First-principles data

AcRh [Cmcm] by DFT-r2SCAN → energy of formation -0.7 eV per atom
La4Al2O9 [P21/c] by DFT-HSE06 → energy of formation -3.5 eV per atom
Ca2Co17 [R-3m] by DFT-r2SCAN → energy of formation 0.0 eV per atom
CuAsSe [Pbcn] by DFT-r2SCAN → energy of formation -0.2 eV per atom
ZnBe4Te5 [I-4] by r2SCAN+rVV10 → energy of formation -0.5 eV per atom
Li17MnN6 [Pmm2] by DFT-r2SCAN → energy of formation -0.4 eV per atom
Cr2RhO6 [P42/mnm] by DFT-r2SCAN → energy of formation -1.8 eV per atom
Sc4Hf2C5 [P2/m] by DFT-r2SCAN → energy of formation -0.7 eV per atom
Co3IrPt4 [P-3m1] by DFT-r2SCAN → energy of formation 0.0 eV per atom
Zn3Ga2N4 [P63mc] by DFT-r2SCAN → energy of formation -0.3 eV per atom
LiMg5Nb5O17(SO4) [P1], no spin by r2SCANh → energy of formation -2.7 eV per atom
InAlSb2 [Pmc21] by r2SCAN+rVV10 → energy of formation -0.2 eV per atom
CsSbSe2 [C2/c] by DFT-r2SCAN → energy of formation -0.8 eV per atom
Hg10Zn6BeTcO18 [P1] by HSEsol → energy of formation -0.8 eV per atom
MnPd15PS15 [P1] by DFT-r2SCAN → energy of formation -0.5 eV per atom
Zn7HfTaO4N5 [Cc] by DFT-HSE06 → energy of formation -1.1 eV per atom
Nb11N14 [R3] by DFT-r2SCAN → energy of formation -1.2 eV per atom
Fe7Co4Ga [P-1] by DFT-r2SCAN → energy of formation -0.1 eV per atom
CuAu-ordered silver indium selenide [P-4m2] by r2SCAN+rVV10 → energy of formation -0.5 eV per atom [expt.: AgInSe2 (I-42d): formation enthalpy = -241.8 kJ/mol, or -0.6265 eV/atom]
Zn2O(CN2) [P-4m2] by DFT-r2SCAN → energy of formation -0.6 eV per atom
La3Pd2 [R-3] by DFT-r2SCAN → energy of formation -0.7 eV per atom
CsSc6S9 [P-31m], no spin by r2SCAN+rVV10 → energy of formation -2.2 eV per atom
Ti8B16H [P3m1] by DFT-r2SCAN → energy of formation -1.0 eV per atom
Lu7TiPt16Cu8 [P4/mmm] by DFT-r2SCAN → energy of formation -0.9 eV per atom